Calculated properties

Q: What does r2SCAN on r2SCAN+rVV10 geometries give for intact adsorbed Hf(NMe2)4 on a-Si3N4 surface at coverages of 4.3 nm⁻² for NH2 and 4.3 nm⁻² for NH (coverage 0.86 per nm²) (remark: one small patch, and a learned potential made the glass; the surface is metastable, as it has a lower form; a bond of the surface opens)?
A: The shift of the vacuum level by the adsorbate (relative to the adsorbate-free surface) is -0.14 eV.

Q: What does r2SCAN give for an In atom (neighbours O at 2.08, 2.08, 2.09, 2.10 and 2.26 Å; nearest metal Ga at 3.29 Å; 6.06 Å from the defect) at an O vacancy holding one H (charge 0; as H on metal; the missing O was bonded to 2 In and 1 Ga; nearest metals Ga at 1.8 Å, In at 2.3 Å, In at 2.6 Å, In at 3.7 Å and In at 3.7 Å) in non-crystalline In-Ga oxide of metal composition In:Ga = 1:1 (remark: not checked against measurements; a learned potential made the glass; it may ionize in a larger cell; this method's Ga and In couplings were 30 to 70% too small in two measured radicals; the isotropic part lacks core polarization; this form is never the stable one in HSE06)?
A: The isotropic ¹¹⁵In hyperfine coupling is 118 MHz, the principal ¹¹⁵In hyperfine value (smallest in size) is 116 MHz, the principal ¹¹⁵In hyperfine value (middle in size) is 116 MHz and the principal ¹¹⁵In hyperfine value (largest in size) is 121 MHz.

Task: estimate the r2SCAN result for the B_Si–C_O center in α-quartz SiO2 (charge 0, C1 symmetry, local vibrational mode: the highest of 3, mainly a stretch of O-B) (remark: its lab check passed, but had no case like this).
Answer: isotope shift of the harmonic wavenumber (¹⁰B in place of ¹¹B at the defect's B) 36.0 cm-1, isotope shift of the harmonic wavenumber (¹³C in place of ¹²C at the defect's C) -1.3 cm-1 and isotope shift of the harmonic wavenumber (¹⁸O in place of ¹⁶O at an O 1.35 Å from the defect's B) -22.7 cm-1

Q: What does r2SCAN give for the W_Hf–V_Hf center in monoclinic HfO2 in P21/c, #14 (charge -2, atom: W with 7 O at 1.77 to 2.29 Å, part of the defect)?
A: The Bader charge of W (ground state) is 2.99 e.